1. SiH3SiHSiH3 adsorbed on Si-terminated Mo3Si(110) precovered with 8.9 Cl per nm², 1.35 nm² cell: rev-vdW-DF2 (remark: the layer rearranges into a higher form than its reference, and a lower one may exist) shortest Si_ads–Si_surf distance 2.46 Å, shortest Si–Mo bond length between adsorbate and surface 2.65 Å, shortest H–Mo bond length between adsorbate and surface 1.89 Å, largest Si-H bond length inside the adsorbate 1.63 Å, longest Si–Si bond in the adsorbed species 2.45 Å
2. SiH3SiH2SiH2 adsorbed on Si-terminated tetragonal MoSi2(112) precovered with 5.6 I per nm², 1.24 nm² cell: rev-vdW-DF2 (remark: the surface itself rearranges; the layer rearranges into a higher form than its reference, and a lower one may exist; the search may have missed a lower arrangement of the layer) shortest Si_ads–Si_surf distance 2.38 Å, largest Si-H bond length inside the adsorbate 1.51 Å, longest Si–Si bond in the adsorbed species 2.36 Å
3. SiH2I adsorbed on Si-terminated NiSi2(111) precovered with 7.8 Cl per nm², 1.15 nm² cell: rev-vdW-DF2 (remark: the surface itself rearranges) shortest Si_ads–Si_surf distance 2.45 Å, largest Si-H bond length inside the adsorbate 1.49 Å, intra-adsorbate Si–I bond length 2.48 Å
4. SiH3SiHSiH3_ad on the NiSi(111) facet terminated by both Ni and Si and already bearing Cl adatoms at an areal density of 6.9 nm⁻², 1.16 nm² cell: rev-vdW-DF2 shortest Si_ads–Si_surf distance 2.38 Å, shortest Si–Ni bond length between adsorbate and surface 2.47 Å, shortest H–Ni bond length between adsorbate and surface 1.64 Å, largest Si-H bond length inside the adsorbate 1.61 Å, intramolecular Si–Si bond length of the adsorbed species 2.37 Å
5. SiH3SiH2 on Si-terminated NbSi2(10-12) with a preadsorbed N(CH3)2 density of 3.9 × 10¹⁴ cm⁻², 1.53 nm² cell: rev-vdW-DF2 (remark: the surface itself rearranges; the layer rearranges into a higher form than its reference, and a lower one may exist; an adsorbed state may be short-lived) shortest Si_ads–Si_surf distance 2.29 Å, shortest Si–Nb bond length between adsorbate and surface 2.67 Å, shortest H–Nb bond length between adsorbate and surface 1.86 Å, largest Si-H bond length inside the adsorbate 1.80 Å, intramolecular Si–Si bond length of the adsorbed species 2.51 Å
6. SiH3 on Si-terminated tetragonal WSi2(112) with 7.2 preadsorbed Si atoms/nm², 1.24 nm² cell: rev-vdW-DF2 (remark: the surface itself rearranges) shortest Si_ads–Si_surf distance 2.35 Å, largest Si-H bond length inside the adsorbate 1.50 Å
7. SiFI3/HfSi(210) adsorption system (Si-terminated surface, crystal axes chosen so that b < c < a): rev-vdW-DF2 (remark: an adsorbate has partly split; some starts fell apart, so it may be short-lived) shortest Si_ads–Si_surf distance 2.78 Å, shortest I–Hf bond length between adsorbate and surface 2.84 Å, intra-adsorbate F–Si bond length 1.63 Å, largest Si-I bond length inside the adsorbate 3.04 Å
8. SiHCl2 on Si-terminated TaSi2(10-12) with 11.8 preadsorbed Si atoms per nm², 1.53 nm² cell: rev-vdW-DF2 shortest Si_ads–Si_surf distance 2.34 Å, largest Cl-Si bond length inside the adsorbate 2.08 Å, intra-adsorbate Si–H bond length 1.49 Å
9. SiCl_ad on the CoSi(100) facet terminated by both Co and Si and already bearing O adatoms at an areal density of 10.2 nm⁻², 1.17 nm² cell: rev-vdW-DF2 (remark: the surface itself rearranges; the layer rearranges into a lower form than its reference; an adsorbed state may be short-lived; may include a further rebuilding of the surface) shortest Si_ads–Si_surf distance 2.68 Å